DFT results

## Ag₂SiO₃ in P2₁2₁2₁, No. 19
r2SCAN meta-GGA results
magnetization M: 0.00 μB per atom

## kesterite ZnAg₂GeSe₄
HSE06+D3 results
magnetization M: 0.00 μB per atom

## AgYSrS₃ in C2/m, No. 12
r2SCAN meta-GGA results
magnetization M: 0.00 μB per atom

## Zn₂AuGd in Fm-3m, No. 225
r2SCAN meta-GGA results
magnetization M: 0.00 μB per atom

## Tc₃K₂S₆ in C2/c, No. 15
r2SCAN+rVV10 results
magnetization M: 0.00 μB per atom

## PtErAs in P6₃/mmc, No. 194
r2SCAN meta-GGA results
remark: 4f moments left out
magnetization M: 0.00 μB per atom

## Tm3Ru2Cd in P4/mmm
r2SCAN meta-GGA results
remark: 4f moments left out
magnetization M: 0.00 μB per atom

## SnGa₂MgAs₄ in I-4, No. 82
r2SCAN meta-GGA results
magnetization M: 0.00 μB per atom

## AlGaO₂ in Ima2, No. 46
r2SCAN meta-GGA results
magnetization M: 0.00 μB per atom

## BaHfS3 in Pnma
r2SCAN+rVV10 results
magnetization M: 0.00 μB per atom

## HfTm₃N₄ in Cmmm, No. 65
r2SCAN meta-GGA results
remark: 4f moments left out
magnetization M: 0.00 μB per atom

## Bi₄Ag₃Dy₃ in I-43d, No. 220
r2SCAN meta-GGA results
remark: 4f moments left out
magnetization M: 0.00 μB per atom